Simulation summary

Q: What does r2SCAN+rVV10 give for a C atom (in C4H9O2Sb; bonded to H, O and C) of the adsorbed product of the step O-Sb(OEt)2* + H → O-Sb(OEt)(OCHMe)* + H2 (earlier: Sb(OEt)3 binds at O-H and loses OEt as EtOH) on OH-terminated α-cristobalite SiO₂(101) bearing 4.9 single Si–OH groups per square nanometer (areal coverage of 0.61 per square nanometer) (remark: the product may have lower forms)?
A: The bond length C-H is 1.08 Å, the bond length C-O is 1.36 Å, the bond length C-C is 1.48 Å and the height above the adsorbate-free surface's top heavy atom is 1.7 Å.